Relaxed structures from a DFT study of B on Si's site next to Cl on C's site in SiC (P63mc); 4H polytype, on the hexagonal site of C and the quasi-cubic site of Si

They can include metastable forms, forms that only their symmetry keeps from distorting, and reference structures, such as a clean host or a free molecule. Many lattices were held, and may come from another functional. Learned potentials proposed many of the starting structures, and made any amorphous part.

A supercell with the defect (1 B, 79 C, 1 Cl and 79 Si atoms, charge +1, net moment 1 μB), relaxed in HSE06:
160
Lattice="-6.1558 10.6622 0 7.6948 -2.6655 -10.0772 -12.3116 -5.3311 0" pbc="T T T"
Si 0.051 -5.313 -10.061
Si 1.555 -2.656 -10.066
Si 4.605 -2.651 -10.07
Si -3.075 -0.023 -10.073
Si 0.032 -0.021 -10.063
Si -7.739 2.658 -10.075
Si 1.56 2.653 -10.063
Si -0.054 5.344 -10.064
Si 3.051 5.323 -10.076
Si -4.872 2.508 -9.982
Si -1.062 2.378 -9.879
B -3.079 5.789 -9.911
C -3.078 5.386 -8.313
C -6.154 -5.326 -8.191
C -3.074 -5.331 -8.191
C -7.69 -2.663 -8.189
C -4.614 -2.664 -8.191
C -1.538 -2.663 -8.19
C 1.539 -2.65 -8.179
C 4.619 -2.649 -8.183
C -9.237 0.002 -8.186
C -6.161 -0.002 -8.188
C -3.076 0.001 -8.19
C 0.003 -0.012 -8.171
C 3.078 0.009 -8.185
C -10.776 2.667 -8.19
C -7.701 2.664 -8.188
C -4.627 2.665 -8.178
C 1.559 2.676 -8.171
C -6.157 5.34 -8.186
C -0.001 5.335 -8.185
C -1.548 2.676 -8.139
Si -4.617 -6.22 -7.571
Si -6.155 -3.551 -7.568
Si -3.074 -3.553 -7.569
Si 0 -3.541 -7.555
Si -7.703 -0.893 -7.554
Si -4.619 -0.888 -7.564
Si -1.534 -0.893 -7.551
Si 4.614 -0.88 -7.564
Si -9.244 1.775 -7.557
Si -3.078 1.768 -7.551
Si 0.025 1.77 -7.551
Si -7.692 4.444 -7.566
Si 1.539 4.445 -7.552
Si -4.6 4.483 -7.598
Si -1.56 4.479 -7.592
Si -3.079 7.13 -7.562
Si -0.005 7.115 -7.56
Si 1.541 -0.885 -7.545
Si -6.182 1.765 -7.534
Si 3.087 1.783 -7.547
C -7.706 -6.223 -5.669
C -6.157 -3.553 -5.669
C -3.077 -3.554 -5.671
C -10.777 -0.886 -5.658
C -7.696 -0.889 -5.656
C -4.618 -0.88 -5.67
C -1.543 -0.886 -5.656
C 1.539 -0.885 -5.653
C -12.317 1.779 -5.665
C -9.236 1.776 -5.662
C -6.158 1.774 -5.654
C -3.081 1.774 -5.664
C 0.007 1.776 -5.652
C -10.773 4.44 -5.672
C -7.684 4.436 -5.673
C -4.606 4.448 -5.694
C -1.551 4.451 -5.686
C -6.163 7.114 -5.658
C -3.084 7.107 -5.667
C -9.226 -3.551 -5.648
Si -6.171 -5.34 -5.087
Si -4.616 -2.65 -5.081
Si -1.536 2.671 -5.052
Si -9.218 5.322 -5.085
Si -6.146 5.334 -5.053
Si -10.769 -2.663 -5.033
Si -7.689 -2.661 -5.028
Si -1.544 -2.657 -5.032
Si -9.237 -0.001 -5.036
Si -6.157 -0.004 -5.03
Si -3.078 0.001 -5.031
Si 0 0.003 -5.034
Si 3.074 0.003 -5.037
Si -10.777 2.661 -5.048
Si -7.696 2.662 -5.039
Si -4.612 2.673 -5.049
Si -3.078 5.334 -5.046
Si -0.007 5.331 -5.048
Si -4.621 8 -5.038
Si -1.545 7.994 -5.048
C -4.616 -2.661 -3.178
C -12.316 -0.003 -3.155
C -13.859 2.662 -3.154
C -10.777 2.659 -3.154
C -7.691 2.661 -3.152
C -4.614 2.67 -3.162
C -1.539 2.666 -3.157
C -12.328 5.316 -3.175
C -9.22 5.316 -3.174
C -6.156 5.329 -3.16
C -3.081 5.33 -3.156
C -9.234 -5.333 -3.146
C -10.765 -2.665 -3.143
C -7.675 -2.661 -3.123
C -9.23 -0.002 -3.147
C -6.147 -0.007 -3.139
C -3.085 -0.006 -3.14
C -0.004 -0.002 -3.145
C -7.713 8.004 -3.132
C -4.625 7.996 -3.147
Si -10.774 6.212 -2.833
Si -10.778 -4.441 -2.521
Si -7.706 -4.44 -2.527
Si -12.309 -1.78 -2.523
Si -9.226 -1.776 -2.512
Si -6.128 -1.775 -2.478
Si -3.101 -1.774 -2.48
Si -13.854 0.881 -2.527
Si -10.773 0.878 -2.523
Si -7.688 0.882 -2.515
Si -4.615 0.899 -2.516
Si -1.542 0.889 -2.522
Si -12.319 3.533 -2.538
Si -9.232 3.532 -2.531
Si -15.399 3.551 -2.521
Si -6.148 3.553 -2.525
Si -3.075 3.555 -2.525
Si -7.683 6.227 -2.529
Si -4.616 6.218 -2.519
Si -6.164 8.887 -2.513
C -10.786 -4.442 -0.625
C -12.301 -1.782 -0.626
C -9.2 -1.782 -0.619
C -6.031 -1.796 -0.557
C -13.849 0.874 -0.629
C -10.769 0.878 -0.627
C -7.677 0.869 -0.621
C -4.614 0.907 -0.62
C -1.545 0.885 -0.626
C -15.406 3.55 -0.623
C -12.328 3.521 -0.631
C -9.232 3.492 -0.645
C -6.139 3.55 -0.634
C -3.069 3.555 -0.627
C -13.873 6.219 -0.623
Cl -10.775 6.231 -0.625
C -7.663 6.245 -0.641
C -4.605 6.217 -0.624
C -9.359 8.867 -0.558
C -6.19 8.883 -0.619
Si -10.759 -2.665 -0.004
Si -12.307 -0.01 -0.004
Si -9.223 -0.004 0
Si -0.014 -0.003 -0.002
Si -13.888 2.627 0.001
Si -4.608 2.673 -0.001
Si -1.536 2.664 -0.005
Si -3.077 5.325 -0.003
